Simulation summary

According to transition-state theory on r2SCAN+rVV10, the reaction Zr-O + H2O → Zr-OH + H-O of one molecule with one Zr-O bond in ZrO2 with an amorphous structure (one scissile bond of 1.99 Å selected for a low-lying transition state, with 6 O around the target Zr and 2 Zr around the leaving O, whose other bond is at 119° to it) (remark: not checked against measurements; a learned potential made the glass; other bonds change too; rough, as the saddle's unstable mode wasn't resolved; the attacked bond doesn't fully break; no tunnelling or back reaction) has a pre-exponential factor including the ZPE term at 25 °C (log10 of the value in s⁻¹) of 13.4, a pre-exponential factor including the ZPE term at 400 °C (log10 of the value in s⁻¹) of 13.2 and a pre-exponential factor including the ZPE term at 900 °C (log10 of the value in s⁻¹) of 13.1.
At the LAK on r2SCAN geometries level, an O atom (bonded to 1 Ga and 3 Zn; 3.27 Å from the defect) at an O vacancy (charge 0; the missing O was bonded to 4 Zn; nearest metals Zn at 1.7 Å, Zn at 1.8 Å, Zn at 2.0 Å, Zn at 2.1 Å and Zn at 2.8 Å) in amorphous In-Ga-Zn oxide (In:Ga:Zn = 1:1:4) (remark: such values missed their lab check; a learned potential made the glass) shows a ¹⁷O NMR quadrupolar coupling parameter C_Q of 2.39 MHz.
At the ωB97M-V/SMD//B3LYP-D4 with no outer waters level, the aqueous complexation reaction [Zn(H2O)6]2+ + NH2OH = [Zn(NH2OH)(H2O)5]2+ + H2O (ligand, in any protonation state: hydroxylamine) (remark: this method missed its lab check; the method's mean absolute error on like measurements is 8.1 log units; a structure keeps a stray imaginary mode) shows a binding constant expressed as log10 K at 25 °C of 1.2 and a standard Gibbs free energy of reaction at 25 °C of -7.1 kJ/mol.
According to r2SCAN, Al segregant at the N-terminated Cu(111)/WC-type TaN(0001) coincidence interface (interfacial solute density of one atom per 0.66 nm², 4:3 surface cells in coincidence at 30°, TaN side strained by -0.6% and -0.6%) (remark: not checked against measurements; an idealized interface, with no sites tried inside the TaN; the fracture surfaces are metastable) has a ΔE_seg^s, bulk Cu substitutional site → TaN fracture surface (negative if segregation is favored) of -1.22 eV.
At the transition-state theory on HSE06-D3(BJ)//r2SCAN+rVV10 level, the reaction N-H* + MoO2Br2 → N-MoO2Br* + HBr on amorphous Si3N4, surface groups: 4.3 NH2/nm² + 4.3 NH/nm² (1.16 nm² surface unit cell, gas-phase pressure of 10 Pa) (remark: r2SCAN+rVV10 missed its lab check on sticking probabilities; its edge-sharing tetrahedra may be unusually reactive; one patch of a glass that a learned potential made; the slab has a lower form; with estimated vibrations) shows a log10 k_fwd (k_fwd in s⁻¹, adsorbed reactant) at 250 °C of 8.1.
According to vdW-DF2, O3 on the bare copper (100) surface (adsorbed as the whole molecule, 0.99 per square nanometre) (remark: at best metastable, as a reacted form is lower in r2SCAN+rVV10) has a min. d(O–Cu), adsorbate O to surface Cu of 2.00 Å.
At the r2SCAN+rVV10 level, a rearranged OH-bearing amorphous SiO2 surface at an adsorbed HCl coverage of 2.8 nm⁻² (cell area 1.45 nm²) (remark: a rebuilt layer, which a real surface needn't reach; one patch of a glass that a learned potential made) shows a Bader charge state (average net charge) of newly added Cl attached to 1 Si of -0.79 e and a mean Cl-Si bond length for added Cl bonded to 1 Si of 2.032 Å.
According to r2SCAN, (Zn, Ti)-codoped w-AlN with Zn on 8.33% and Ti on 8.33% of cation sites ((0001) film, biaxial strain ε = +2%, one quasi-random cation arrangement in an Al40Zn4Ti4N48 cell) (remark: not checked against measurements) has a lattice constant a of 3.204 Å and a lattice parameter c of 4.924 Å.
At the scalar-relativistic CCSD(T) level, a neutral Cr atom interacting with a neutral Ag atom in vacuum (lowest-lying state found, measured from the free-atom dissociation limit) (remark: not checked against measurements; less sure, as one determinant describes the pair poorly) shows an energy relative to the separated atoms at R = 1.8 Å of 3.334 eV.
According to RPBE//r2SCAN+rVV10, the reaction O(surface) + 1/2 S2(g) → S(surface) + 1/2 O2(g) on rearranged form of bare monoclinic HfO2(001), after replacing 5.7 O per nm² by S (cell area 1.05 nm²) (remark: not checked against measurements; a rebuilt layer, which a real surface needn't reach) has a mean ΔE_rxn from zero up to this coverage of 1.70 eV.
At the PBE0-D3(BJ)/SMD//B3LYP-D4 level, F⁻-mediated aqueous Si–N bond hydrolysis in the Si(OH)3-N(SiH3)2 cluster model of SiN_x (3 more waters included explicitly, 1 mol dm⁻³ etchant, proceeds directly with no adduct) (remark: this method missed its lab check; the change with temperature is unreliable; ωB97M-V's Si-N barriers are far below those from measured etch rates) shows a per-bond log10 TST rate (rate in s⁻¹) for 1 M etchant at T = 80 °C of -3.3.
At the PBEsol level, Ag on Ti's site in C54 TiSi2 (Fddd) (remark: not checked against measurements) shows a minimum principal component of the elastic dipole tensor (positive = expansive) of 0.7 eV, an intermediate principal elastic dipole component (sign convention: positive = expansive) of 4.5 eV and an elastic dipole tensor, max. principal value (> 0 for expansion) of 5.4 eV.
At the PBEsol on r2SCAN geometries level, interstitial Pt diffusion in TiN (titanium nitride) (Fm-3m) (remark: not checked against measurements) shows an activation energy for migration in three dimensions of 0.67 eV, a solution energy at the highest saddle point, relative to bulk Pt of 11.72 eV, a ΔE (true interstitial − most stable form, on a host atom's site) of 0.36 eV and a migration barrier for purely interstitial diffusion, without occupying a host lattice site of 0.31 eV.
According to optB88-vdW//r2SCAN+rVV10, the reaction OH* + tBuCOOH → O2CtBu* + H2O (tBuCOOH = pivalic acid) on amorphous Al2O3 with 7.2 OH per nm² (1.11 nm² cell) (remark: not checked against measurements; one patch of a glass that a learned potential made; the slab has a lower form) has an E(adsorbed products) − E(separated reactants) of -1.34 eV and a ΔE_r for non-interacting reactants going to non-interacting products, with the surface annealed of -0.55 eV.
According to ωB97M-V//ωB97X-D3(BJ), gaseous Ta(SH)3⁻ (rearranged, anion of: tris(sulfanyl)tantalum) has a ground state multiplicity M of 2.
According to PBEsol, charge-compensated Fe-doped tetragonal HfO2 (P42/nmc) with Fe on 12.5% of cation sites and vacancies on 3.12% of O sites (zero stress, one Hf28Fe4O62 special quasirandom structure (SQS)) (remark: the same calculation in r2SCAN+rVV10 missed its lab check; the tetragonal cell is distorted, and is tetragonal only on average) has an energy referenced to the polar Pca21 structure of -18.8 meV per formula unit.
According to transition-state theory on rev-vdW-DF2//r2SCAN+rVV10, the reaction OMe* + H* → MeOH (ligand's removal by adsorbed hydrogen; following MeOH → OMe* + H*) on pristine Mo(110) surface (surface supercell of 1.12 nm²) (remark: not checked against measurements; the products lie above the transition state) has a log10 of k in 1/s for the activated step at a temperature of 100 °C of -10.7, a log10 of k in 1/s for the activated step at a temperature of 200 °C of -5.5, a log10 of k in 1/s for the activated step at a temperature of 300 °C of -2.2 and a log10 of k in 1/s for the activated step at a temperature of 400 °C of 0.2.
At the r2SCAN+rVV10//rev-vdW-DF2 level, Cl/TaSi2(10-12) adlayer system with atomic Cl on the Si termination (A = 1.53 nm²) (remark: not checked against measurements; the surface itself rearranges) shows an average formation energy per adsorbate at a coverage of 7.9 nm⁻², relative to gas-phase Cl2 of -2.17 eV and an average formation energy per adsorbate at a coverage of 11.1 nm⁻², relative to gas-phase Cl2 of -1.91 eV.
At the r2SCAN with half a core hole level, an O atom (neighbours Ga at 1.86 Å (which has 4 O), Zn at 1.94 Å (4 O), In at 2.09 Å (5 O)) in amorphous InGaZnO4 (cooled at 3 K/ps) (defect-free, quenched sample 1, 1 eV broadening, energy scale calibrated to ZnO's measured peak) (remark: such values missed their lab check; a learned potential made the glass) shows an O K-edge absorption threshold (taken at a cross-section of 0.25 Mb) of 531.87 eV, a centroid energy of the O K-edge absorption spectrum between 528 and 548 eV of 538.83 eV, an energy position of peak 1 of 4 in the O K-edge X-ray absorption near-edge structure of 534.5 eV, an E_peak (O K-edge XAS, 2nd of 4 peaks) of 537.5 eV, an oxygen K-edge NEXAFS peak position (3rd peak out of 4) of 543.0 eV and a position of the 4th of 4 absorption peaks at the O K edge of 544.5 eV.
According to PBEsol on r2SCAN geometries, Ni_i in TiB2 (titanium boride) (P6/mmm) (remark: not checked against measurements; may not be converged with the cell's size) has a solution energy of Ni relative to bulk Ni of 6.97 eV.
At the LC-ωPBE-D3(BJ)/SMD//B3LYP-D4 level, the reaction of HF2⁻(aq) with the low-k SiOCH model cluster SiF3-CH3 that cleaves the Si–C bond (1 further explicit water, etchant at 1 mol/L, associative path) (remark: this method missed its lab check; with so few waters the separated reactants lie too high, so the etchant seems too reactive) shows a G(reactant complex) − G(separated reactants) at 25 °C of 33.3 kJ/mol, a Gibbs energy of activation for TS1 measured from the separated reactants (Si-F formation and H transfer, 25 °C) of 37.0 kJ/mol, a Gibbs free energy of the intermediate (adduct) relative to the separated reactants at 25 °C of 9.2 kJ/mol, a Gibbs energy of the second transition state relative to the separated reactants (Si-F forms, Si-C breaks and 2 H transfers, 25 °C) of 132.1 kJ/mol and a relative Gibbs energy of the post-reaction complex (25 °C, separated reactants as zero) of -105.3 kJ/mol.
At the CCSD(T)//ωB97X-D3(BJ) level, the gas-phase dissociation HfH(vinyl)3 → Hf(vinyl)3 + H (remark: not checked against measurements) shows a bond dissociation energy (BDE) at 0 K of 3.34 eV.
At the r2SCAN+rVV10 level, the reaction La-O + NH3 → La-NH2 + H-O of one molecule with one La-O bond in LaAlO3 with an amorphous structure (for cleavage of one typical La–O bond of length 2.45 Å, La center bound to 6 O, departing O bound to 1 Al and 3 La, angles at O of 99°, 112° and 121° to the bond) (remark: a learned potential made the glass; other bonds change too) shows a ZPE(pre-reaction complex) − ZPE(free molecule) − ZPE(empty glass) of 0.12 eV.
According to LAK on r2SCAN geometries, an In atom (bonded to 5 O at 2.05 to 2.23 Å) in amorphous indium gallium zinc oxide with an atomic ratio of In:Ga:Zn = 4:2:3 (defect-free, melt-quenched sample 4) (remark: such values missed their lab check, which had only other elements; a learned potential made the glass) has a nuclear quadrupole interaction constant C_Q(¹¹⁵In) of -273 MHz.
At the r2SCAN+rVV10 level, one HCl molecule in amorphous silicon oxyfluoride (SiOF) whose F atomic fraction is 7% (represented by Si36F8O68) (at the limiting aperture of a single model cell, centered 2.53 Å from the closest atom of the undeformed glass, with a nearest contact of 1.75 Å from diffusant H to network F) (remark: not checked against measurements; the glass is a bond-switching model) shows an activation energy of permeability (peak of the lowest-barrier path across the glass, gas-phase reference) of 0.25 eV, an activation energy for diffusion, from the most stable site to the top of the easiest path through the glass of 0.66 eV and a ΔE_ZPE for the barrier to permeation of 0.06 eV.
At the r2SCAN level, a single F-for-O substitution in an amorphous oxide with cation composition In:Ga:Zn = 1:1:2 (charge +1, as a fluoride ion, with F bonded to Zn at 2.07 Å, In at 2.09 Å, Zn at 2.48 Å) (remark: a learned potential made the glass) shows a highest harmonic frequency from a partial Hessian of the defect atoms only of 397 cm^-1 and a Bader charge on that F atom of -0.79 e.
According to rev-vdW-DF2, the reaction Ni(CH2CHCH)* → Ni* + CH2CHCH* on Al/Ni-terminated NiAl(110) precovered with 6.4 Al(CH3) per nm² (A = 0.94 nm²) (remark: this method missed its lab check on clean surfaces' barriers; the barrier may be far too high, as the path may not begin at the reactant's lowest pose; the saddle has no imaginary mode on a rigid slab; the barrier may be too low, as DFT didn't follow the whole path) has a ΔΔE_TS (covered − clean, each vs. gas phase) of 0.67 eV.
At the HSE06 level, In_Ge in zinc-blende GeSi (remark: may be too deep; not checked against measurements) shows a (0/-) acceptor level above the valence band of 0.19 eV and a (0/-) acceptor level below the conduction band of 0.90 eV.
According to r2SCAN+rVV10, a 5-atom Al cluster on Si(111), with one H on each top Si atom (lowest flat-lying form) has a r_min(Al-Al) within the cluster of 2.47 Å, a shortest distance to a surface H atom of 2.11 Å, a Σm_Hirshfeld over the cluster atoms (spin only) of 0.8 μB and a metal–support adhesion energy of the whole cluster, with the free cluster held in its adsorbed shape (positive if bound) of 0.55 eV.
According to HSE06-D3(BJ)//r2SCAN+rVV10, the reaction Cl* + H* → HCl(g) (recombinative desorption) at neighbouring atoms of two dimers in one row (Ge-Cl and Ge-H) on otherwise clean Ge(001)-2×1 in which the first atom's dimer partner is one C atom (surface supercell of 2.56 nm²) (remark: r2SCAN+rVV10 missed its lab check on barriers) has an activation energy barrier (E_a) of 1.66 eV and a reverse activation barrier measured from the adsorbed final state of 0.25 eV.
At the RPBE//rev-vdW-DF2 level, the reaction Ru(PhEt)* → Ru* + PhEt* on Ru(10-11) (PhEt: ethylbenzene) (remark: close to its periodic image, so may depend on the cell's size; DFT didn't follow the whole path) shows an activation energy from the adsorbed reactant of 1.69 eV.
At the r2SCAN level, a Zn atom (with a share of the trapped electrons; neighbours O at 1.95, 2.04 and 2.11 Å; nearest metal Zn at 2.48 Å; 1.89 Å from the defect) at an O vacancy holding one H (charge -1; as H on metal; the missing O was bonded to 1 In and 3 Zn; nearest metals Zn at 1.9 Å, Zn at 2.0 Å, Zn at 2.1 Å, In at 2.1 Å and Zn at 3.0 Å) in amorphous In-Zn oxide (In:Zn = 1:3) (remark: a learned potential made the glass; it may ionize in a larger cell; metals trap two of the electrons, and in HSE06 such forms are almost never as stable as charge +1) shows an increase in s-electron count within the atomic sphere relative to the same atom without the defect of 0.06.